First-principles data

Formula & Space group & System & Method & Remark & Result \\
\hline
Al(N(CH₃)₂)Cl(ad) dissociation to Al(N(CH₃)₂)(ad) + Cl(ad) over RuAl(110) (Al/Ru termination) & - & - & optB88-vdW//rev-vdW-DF2 & the same calculation in rev-vdW-DF2 missed its lab check; the top lies below the separated reactants or products & activation energy from the adsorbed reactant 0.29 eV \\
α-Al2O3 & R-3c & C on O's site next to Si on Al's site, charge +2, spin 1/2, about C1 symmetry, nucleus: Si with 5 O at 1.78 to 1.92 Å and 1 C at 1.87 Å, part of the defect, 1.87 Å from the atom with the most spin & HSE & - & N↑ − N↓ in the atom's Voronoi cell -0.002 electrons; s-orbital spin population in the atom's PAW sphere -0.005 electrons; atomic p spin population ρ_p (PAW sphere) -0.007 electrons; d-orbital spin population in the atom's PAW sphere 0.002 electrons \\
bare TiN(100) & - & W atom (bonded to 5 Cl, and to N of the surface) of intact adsorbed WCl5, coverage 0.86 per nm² & PBEsol ΔSCF on r2SCAN+rVV10 geometries & its lab check passed, but had no case like this; its calibration, in a metal, may not carry over; about the mean of a spin-split line; less sure for a transition metal in a compound & BE(W 4f7/2) relative to the Fermi edge with single-line experimental calibration 32.02 eV \\
monoclinic HfO₂ & - & nearest-neighbor In_Hf–F_O pair, O site type: 3 × Hf at mean 2.08 Å, spin polarization 1 μB at q = -1 and 0 μB at q = -2 & HSE06 + one-dimensional multiphonon theory & one charge is never the lowest (negative U); it has rearranged away from the named sites; one vibration describes it poorly; from an extrapolated curve; such values missed their lab check badly, and real capture can be far faster & direct multiphonon-emission cross section for conduction-band electron capture at 300 K, q = -1 2e-20 cm²; direct multiphonon-emission cross section for conduction-band electron capture at 450 K, q = -1 1.5e-18 cm²; C_n (300 K, direct multiphonon capture, defect charge q = -1 before capture) 1.9e-13 cm³/s; activation energy of the electron capture cross-section near 300 K, charge state -1 0.33 eV \\
rutile SnO₂(110) hydroxylated to 4.7 terminal OH and 4.7 bridging OH per nm² & - & surface O atom (bonded to H and Sn, and to Ti of the adsorbate; 0.1 Å above the adsorbate-free surface's top heavy atom) beside the adsorbed product of the step O-H* + TiCl4 → O-TiCl3* + HCl, coverage 0.78 × 10¹⁴ cm⁻² & r2SCAN+rVV10 & the product may have lower forms & O–H bond length 0.97 angstrom; O–Sn bond length 2.05 angstrom; bond length between surface O and adsorbate Ti 2.21 angstrom \\
Ge(100)-(2×1), with one F on each dimer atom & - & etch step (*Ge)GeF3 + HCl(g) → *GeH + GeClF3(g) (HCl breaking the last Ge-Ge back bond; once the site has reacted with 2 F2), 1.28 nm² cell & RPBE//r2SCAN+rVV10 & r2SCAN+rVV10 missed its lab check on barriers; may include the relief of strain in an etched pit; other bonds change too & reverse activation energy relative to the adsorbed products 1.29 eV \\
shorted thin-film capacitor of wurtzite-structured Al₀.₆₇Sc₀.₃₃N(0001) with Ir-terminated IrAl(001) as top and bottom electrodes & - & 8 cation planes thick, ordered alloy with zigzag chains of the rarer cation, CsCl-type IrAl strained to fit the film, abrupt single-domain model, polarized from bottom to top, with one N moved from the film's outermost layer into the electrode at the top interface, one per 83 Å², neutral cell, planes counted from the interface that the polarization points away from & r2SCAN+rVV10 & not checked against measurements; the electrode is strained by up to 5.7% & average Bader charge of the cations in cation plane 7 2.22 e; average Bader charge of the cations in cation plane 8 2.12 e \\
BSG oxide with a 4:15 B-to-Si atomic ratio (simulation cell Si₃₀B₈O₇₂) & - & reaction Si-O + HCl → Si-Cl + H-O of one molecule with one Si-O bond, in the product state after cleavage of one typical Si–O bond (length 1.62 Å, Si–O–Si angle 130°, Si center bound to 4 O, departing O to 2 Si) & r2SCAN+rVV10 & the glass is a bond-switching model & distance between the attacked Si and the leaving O 3.55 angstrom; separation between the Si under attack and the incoming molecule's Cl 2.00 angstrom; Cl(molecule)–H(transferred) distance 2.82 angstrom; distance between the leaving-group oxygen and the transferring hydrogen 0.97 angstrom \\
atomic Al adsorbed on Al/Co-terminated CoAl(110) precovered with 5.5 P per nm² & - & periodic surface cell of 0.91 square nanometres & optB88-vdW//rev-vdW-DF2 & the same calculation in rev-vdW-DF2 missed its lab check on clean surfaces & ΔE_f (reference: Al(s)) -0.57 eV; E_ads − E_ads(clean surface), positive if weaker 0.03 eV \\
Ru diffusion along the coincidence interface of Cu(111) with Ti(0001) & - & 4:3 lattice match, 30° rotation, strains of -0.6% and -0.6% in Ti & RPBE & the same calculation in r2SCAN missed its lab check; an idealized interface & energy of substitutional Ru relative to the lowest-energy Ru configuration there 0.00 eV \\
metathesis reaction Ga(CH₃)₃ + GeH₄ → GaH(CH₃)₂ + GeH₃CH₃ in the gas phase & - & - & ωB97X-D3(BJ) & - & Δ‡S at 298 K and 1 bar (singlet PES, referenced to separated reactants) -158.5 J/(mol K); zero-point energy correction to the activation enthalpy from separated reactants (singlet pathway) 10.7 kJ mol⁻¹ \\
monoclinic ZrO2 & P21/c & Sr on Zr's site next to a vacancy of O, charge +1, spin 1/2, on the O site with 3 Zr at a mean 2.09 Å, about C1 symmetry, nucleus: Zr with 7 O at 2.04 to 2.19 Å, 2.17 Å from the atom with the most spin & r2SCAN on HSE06 geometries & this charge is never the stable one; the isotropic part lacks core polarization; in a test radical the isotropic part was over 25% off the all-electron value & axial hyperfine parameter b of ⁹¹Zr (defined by A∥ = a + 2b) -0.71 MHz \\
gas-phase conversion of RhH(CO)₄ to Rh(CH₃CH₂O)(CO)₄ via protonolysis by CH₃CH₂OH with release of H₂ & - & - & ωB97X-D3(BJ) & - & Rh-O bond length in the first product (bond formed by the reaction) 2.01 angstrom; Mayer's bond order for the new rhodium-oxygen bond in the first-listed product 0.78; first product's Hirshfeld charge on rhodium 0.27 e; new H-H bond length (product 2) 0.76 angstrom; Mayer bond order between the two newly bonded H atoms of the second product 1.00 \\
gas-phase reaction CH2CCHNCH2 → CH2NCHCCH + H & - & - & a collision-limit estimate on ωB97M-V//PBE0-D3(BJ) with Lindemann falloff & not checked against measurements & log10 of the upper limit to the rate constant in s⁻¹ at 300 °C in 100 Pa of N₂ -15.3 \\
reaction Hf(N(CH3)2)2Cp(NH)* → Hf(N(CH3)2)2CpN* + H* on Hf/N-terminated HfN(100) & - & - & rev-vdW-DF2 & - & breaking N-H bond distance at the TS 1.43 angstrom; magnitude of the TS imaginary frequency with the slab atoms held fixed 1364 cm^-1; Q_ads^TS (Bader, net) -0.97 e; E_ZPE(TS) − E_ZPE(IS) -0.13 eV \\
near-surface diffusion of C deeper into Si/Ti-terminated Ti₅Si₃(0001) & - & 2.1 × 10¹⁴ C atoms/cm², migration from the most favorable site no deeper than 2.15 Å to the most favorable one 2.15–4.3 Å deep & r2SCAN+rVV10 + harmonic transition-state theory on rescaled rev-vdW-DF2 geometries and vibrations & not checked against measurements; the slab may have a lower magnetic state & lg(k/s⁻¹) at 200 °C -27.6; lg(k/s⁻¹) at 300 °C -20.5; lg(k/s⁻¹) at 400 °C -15.5 \\
4H-SiC & - & nearest-neighbor Nᵢ–As_Si pair, energetically preferred configuration in each charge state & DD-r2SCAN & not checked against measurements & relaxation volume of the defect with charge 0 11.9 Å³; biaxial strain coefficient of the formation energy, (001) plane, tensile strain positive, charge state q = 0 -435 meV/%; strain derivative of the defect formation energy for uniaxial stress along [100] (tensile strain positive), charge state 0, minimum over defect orientations -249 meV/%; strain derivative of the defect formation energy for uniaxial stress along [100] (tensile strain positive), charge state 0, maximum over defect orientations -56 meV/% \\
H elimination from adsorbed Ru(dmbd)(CO)₃, Ru(dmbd)(CO)₃* → Ru(CH₃C(CH)C(CH₂)CH₃)(CO)₃* + H*, on Ru(0001) at a CO precoverage of 3.8 nm⁻² & - & 1.59 nm² cell, dmbd: 2,3-dimethylbutadiene & harmonic transition-state theory on RPBE//rev-vdW-DF2 & a ligand is bound by another atom than usual; an adsorbed state may be short-lived; may be too fast, as any rise to the separated fragments isn't counted & log10(k_f/s⁻¹) at 200 °C 9.9; log10(k_f/s⁻¹) at 300 °C 10.5; log10(k_f/s⁻¹) at 400 °C 10.9 \\
OsSi & Pm-3m & free-standing 0.48 nm diameter [110] nanowire, 6 atoms per repeat, as Os3Si3, 300 K, current along the wire & r²SCAN & not checked against measurements; partly reconstructed from the ideal cut; gapped, so only thermal carriers conduct and the value is very unsure; another spin state competes & conductance in the ballistic limit 0.216 G₀; ballistic conductance per unit area 0.0914 ×10¹⁵ S/m²; ballistic conductance per area normalized to the bulk value 0.200; electrical conductivity normalized to the bulk value for the same constant relaxation time 0.0296 \\
gas-phase dissociative electron attachment e⁻ + SnCl2(NMe3) → SnCl2⁻ + NMe3 & - & - & CCSD(T)//ωB97X-D3(BJ) & not checked against measurements & thermochemical threshold at 0 K -0.35 eV \\
In-Ga-O in the amorphous phase (In:Ga at. ratio 1:5) & - & O atom (neighbours Ga at 1.85 Å (which has 4 O), Ga at 1.85 Å (4 O), Ga at 1.97 Å (5 O); 2.5 Å from the defect) at an O vacancy (charge 0; the missing O was bonded to 3 Ga; nearest metals Ga at 1.5 Å, Ga at 2.0 Å, Ga at 2.1 Å, In at 3.5 Å and Ga at 3.7 Å), broadened by 1 eV, energy scale aligned to the experimental peak of ZnO & r2SCAN with half a core hole & such values missed their lab check; a learned potential made the glass & rising-edge energy at 0.25 Mb in the O K-edge absorption spectrum 532.46 eV; centre of gravity of the oxygen K-edge X-ray absorption spectrum over 528–548 eV 539.40 eV; position of the 1st of 3 absorption peaks at the O K edge 534.8 eV; photon energy of O K-edge absorption peak 2 of 3 537.0 eV; energy of the 3rd of 3 peaks in the O K-edge XAS spectrum 541.0 eV \\
oxygen interstitial close to the amorphous HfO₂/amorphous InGaZnO₄ interface & - & 3.8 Å into the amorphous HfO2 from interface 1, bonded to 3 Hf at charge +2, bonded to 1 Ga + 2 Hf + 1 In at charge -2, Fermi level at the VBM of amorphous InGaZnO4, against O2 molecules & HISS & one site in one model; the defect moves or rebonds away from this site; not converged with the cell's size; not checked against measurements & formation energy (q = +2) -3.76 eV \\
reduced-density amorphous InGaZnO₄ (ρ = 5.53 g cm⁻³) & - & O atom (neighbours Ga at 1.83 Å (which has 4 O), Ga at 1.86 Å (4 O), In at 2.25 Å (6 O)), pristine, quenched model 5, 1 eV broadening, energies calibrated against the measured ZnO peak & r2SCAN with half a core hole & not checked against measurements; a learned potential made the glass & absolute height of the 1st of 4 peaks in the oxygen K-edge absorption spectrum 1.09 Mb; σ_peak (O K-edge, 2nd of 4 peaks) 1.11 Mb; oxygen K-edge X-ray absorption cross section at peak 3 of 4 0.68 Mb; O K-edge XAS peak cross-section (peak 4 of 4) 0.48 Mb \\
Na on W's site in amorphous Ni55W45 & - & mean over sites & RPBE on r2SCAN geometries & not checked against measurements; a learned potential made the glass; only 1 site gave a value; sites were chosen for an easy hop of the host's atom & binding energy to a neighboring W vacancy (positive = attractive) 0.60 eV \\
gallium phosphide (GaP) & - & nearest-neighbor Mg_Ga–Cd_Ga pair, charge -1, spin 1/2, about Cs symmetry, nucleus: P with 2 Ga at 2.30 to 2.31 Å, 1 Mg at 2.49 Å and 1 Cd at 2.52 Å, with the most spin & r2SCAN on HSE06 geometries & - & N↑ − N↓ in the atom's Voronoi cell 0.276 electrons \\
tantalum nitride (Ta₂N) & P3̄1m & vacancy-mediated K diffusion, at a Ta lattice site with a paired Ta vacancy, rich limits bounded by the pure elements or by spontaneously forming vacancies, no competing compounds included & PBEsol on r2SCAN geometries & the same calculation in r2SCAN missed its lab check; diffusion in real samples may be far faster & activation energy of diffusion with equilibrium vacancies, Ta-rich 6.35 eV; activation energy of diffusion with equilibrium vacancies, N-rich 4.76 eV \\
bare GaN(10-10) & - & ordered monolayer of the carboxylic acid C12H24O2 (R-COOH → RCOO* + H*, R = undecyl, H* on a surface anion) & BEEF-vdW on rev-vdW-DF2 geometries & not checked against measurements; a small difference, which magnifies errors & differential reaction energy per molecule from 2.43 to 3.04 molecules/nm² (negative = favorable) -4.4 eV; differential reaction energy per molecule from 3.04 to 4.06 molecules/nm² (negative = favorable) -2.6 eV \\
complex-formation step [Pb(H₃SiO₄)(H₂O)₃]⁺ + H₃SiO₄⁻ → [Pb(H₃SiO₄)₂(H₂O)₂] + H₂O in aqueous medium & - & ligand, in any protonation state: silicate & DLPNO-CCSD(T)/CBS//B3LYP-D4 plus ωB97M-V/SMD solvation with no outer waters & the same calculation in ωB97M-V/SMD missed its lab check; the method's mean absolute error on like measurements is 9.5 log units & log10 of the stability constant at 25 °C 9.3 \\
gaseous AsH2I & - & name: iodoarsine & binary-encounter-Bethe (BEB) theory on G0W0 levels//ωB97X-D3(BJ) & not checked against measurements & total electron impact ionisation cross-section at 70 eV 10.5 Å²; total electron impact ionisation cross-section at 100 eV 9.56 Å²; total electron impact ionisation cross-section at 200 eV 6.86 Å²; total electron impact ionisation cross-section at 500 eV 3.72 Å²; total electron impact ionisation cross-section at 1000 eV 2.18 Å² \\
hafnon (HfSiO₄) & - & nearest-neighbor Hᵢ–F_O pair, charge +1, spin 1/2, about C1 symmetry, nucleus: Hf with 8 O at 2.11 to 2.27 Å, 4.11 Å from the atom with the most spin & DD-PBE0 on HSE06 geometries & this charge is never the stable one; the isotropic part lacks core polarization & A_iso(¹⁷⁷Hf) 7.58 MHz; ¹⁷⁷Hf anisotropic hyperfine parameter b (A∥ = a + 2b) 0.84 MHz \\
Ni-Al compound Ni₂Al₃ & P3̄m1 & freestanding 1.19-nm-diameter nanowire oriented along the [0001] direction, wire stoichiometry Al₂₄Ni₁₆, 40 atoms in the 1D unit cell & PBEsol on rescaled r2SCAN geometries & not checked against measurements & E − E_bulk per atom at 0 K 0.573 eV/atom; surface excess energy based on nominal area at 0 K 2.02 J/m2 \\
gas-phase dissociative ionization e⁻ + Ni(CO)2(NCMe) → Ni(CO)(NCMe) + CO⁺ + 2 e⁻ & - & NCMe: acetonitrile & r2SCAN-D4//ωB97X-D3(BJ) & not checked against measurements & thermochemical threshold at 0 K 15.48 eV \\